Simulation summary

We ran optB88-vdW on a two-dimensional crystal of HfSe4Te (#12) (2 layers) and found that its electron affinity is 4.93 eV.

When AlFe5Si4 (#123) is calculated with PBEsol, the D(E) averaged from about 0.2 eV below to about 0.2 eV above E_F is 0.356 states/eV per atom.

We ran r2SCAN on Al4TeS3Se2 (Cm) and found that its bulk elastic modulus is 31 GPa.

We ran HSE06 on Hg2S4SeZn3 (#119) and found that its computed max. energy gap near E_F is 1.630 eV and its computed HOMO-LUMO energy gap ΔE_HL is 1.630 eV.

We ran PBEsol on Na2CdBrCl3 (Amm2) (remark: doubtful) and found that its directionally averaged hole effective mass (harmonic mean) is 1.197 m_0.

We ran PBEsol on a slab cut parallel to the (110) plane of AlMnPt2 (about 12 Å thick, with Ga for the outermost Al) and found that its D(E) averaged from about 0.2 eV below to about 0.2 eV above E_F is 0.429 states/eV per atom, its electron spin polarization in an energy window around E_F is -16.94 % and its maximum site-projected spin moment is 4.198 μB.

We ran PBEsol on the (10-11) surface of LaMn6Sn4Ge2 (P6/mmm) (8.1 Å film) and found that its surface energy per unit area is 1.43 J/m².

When GeO8SiSn2 (#5) is calculated with HSE06, the computed max. energy gap near E_F is 4.419 eV and the computed HOMO-LUMO energy gap ΔE_HL is 4.419 eV.

We ran r²SCAN+SOC on the (010) surface of La2PdZn (P21/m) (9.2 Å film) and found that its work function φ is 3.05 eV.

We ran r²SCAN+rVV10 on Al6CoNi (11-20) (#160) (4.1 Å film) and found that its D(E) averaged from about 0.2 eV below to about 0.2 eV above E_F is 0.500 states/eV per atom, its electron spin polarization in an energy window around E_F is -23.18 % and its maximum site-projected spin moment is 2.058 μB.

We ran r²SCAN+D3(BJ) on a sheet of Tl2O2ClBr (Pmm2) (1 layer) and found that its computed bandgap energy is 1.39 eV.

When the neutral point defect Vac_{As} (next to 4 In) in As3Ga2In4P3 (#115) (24-atom cell, from the pure elements) is calculated with vdW-DF-C09 (remark: doubtful: it includes the strain energy of another functional's geometry), the formation energy is 2.17 eV.

When the (001) surface of UTcC2 (Pnma) (11.0 Å film) is calculated with HSE06, the work function φ is 4.82 eV.

When the point defect Cd_{Sn} in Cu2Sn (#129) (1 in 8) is calculated with r²SCAN+SOC (remark: doubtful), the substitution energy is 0.34 eV.

We ran HSE03 on Mg2RhSi (10-10) (#194) (10.8 Å film) (remark: doubtful: it includes the strain energy of another functional's geometry) and found that its surface energy per unit area is 1.67 J/m².

We ran PBEsol on Ba2CaPbSe4 (#10) and found that its modulus of rigidity (Hill average) is 25.00 GPa, its VRH-averaged elastic modulus E is 63.47 GPa, its polycrystalline Poisson's ratio ν (Hill average) is 0.269, its polycrystalline longitudinal sound velocity is 3.752 km s⁻¹, its polycrystalline transverse sound velocity is 2.108 km s⁻¹ and its Debye characteristic temperature from elastic data is 222.5 K.

We ran LDA on Pb3S2Sn2Te3 (010) (#8) (6.5 Å film) (remark: doubtful: it includes the strain energy of another functional's geometry) and found that its surface energy per unit area is 0.50 J/m².

When the neutral point defect Ga_{As} (site 2 of 8) in Al4As8GaIn3 (#8) (32-atom cell, from the pure elements) is calculated with HSE06 (remark: doubtful: it includes the strain energy of another functional's geometry), the formation energy is 2.78 eV.

When a two-dimensional crystal of HfSSe (#12) (1 layer) is calculated with r²SCAN+D3(BJ), the electron band mass is 0.36 m_0.

When Hf2Ir3Mg (101) (#123) (12.0 Å film) is calculated with PBEsol, the work function φ is 3.80 eV.

When Mn3CuO4 (Fmmm) is calculated with WC, the magnetization M is 1.31 μ_B/atom.

When Cs4Al4AsTe7 (P1) (far pair) is calculated with r2SCAN, the M_tot per cell is 2 μB, the maximum site-projected spin moment is 0.403 μB and the pair interaction energy E_int (negative values indicate attraction) is -0.034 eV.

We ran PBEsol on the point defect Sb_{S} (next to 4 Cd) in Cd3HgS4 (#115) (1 in 16) and found that its substitution energy is 2.47 eV.

We ran r2SCAN on the point defect Pb_{Ta} in CrMo2N2Ta (#99) (1 in 4) (remark: doubtful: it includes the strain energy of another functional's geometry) and found that its substitution energy is 6.66 eV.

We ran LDA on the neutral point defect Va_{V} (12-fold site) in Ti5V8 (#166) (52-atom cell, Ti-rich) (remark: doubtful: it includes the strain energy of another functional's geometry) and found that its formation energy is 1.24 eV.

We ran HSE06 on Ag7Ga2In2Sn (#65) and found that its D(E) averaged from about 0.4 eV below to about 0.4 eV above E_F is 0.271 states/eV per atom.

We ran r2SCAN on HfS8Sn2Zr (#12) and found that its electron band mass is 0.25 m_0.

We ran r²SCAN+D3(BJ) on BiHfTe (#166) and found that its lattice constant a is 3.750 angstrom, its c is 43.73 angstrom, its theoretical density is 9.636 g cm⁻³, its ⟨d_NN⟩ is 2.903 angstrom and its average layer-to-layer distance is 7.288 angstrom.

As measured, bulk ZrB12 (Fm-3m) has a band gap of 0 eV (a metal, no gap). We ran r2SCAN on a (001)-oriented surface of zirconium dodecaboride (ZrB12) (#225) (3.7 Å film) and found that its computed bandgap energy is 0.00 eV.

Experiment gives bulk ScBr3 (R-3) an optical gap of 3.5 eV (p to d band edge, approximate, optical absorption). We ran HSE06+D3 on a two-dimensional crystal of scandium(III) bromide (ScBr3) (#148) (3 layers) (remark: doubtful: the cell may not be fully relaxed) and found that its computed bandgap energy is 4.45 eV.

We ran r2SCAN on a neutral Mn vacancy in ZrMnPt2 (I4/mmm) (32-atom cell) and found that its D(E) averaged from about 0.4 eV below to about 0.4 eV above E_F is 0.526 states/eV per atom, its electron spin polarization in an energy window around E_F is -28.15 %, its M_tot per cell is 29.55 μB and its maximum site-projected spin moment is 4.273 μB.

We ran PBEsol on CGe3Si2 (100) (#119) (3.7 Å film, hydrogen-capped) and found that its E_surf with the bulk solid and H2 molecules as reference states is -0.095 J/m².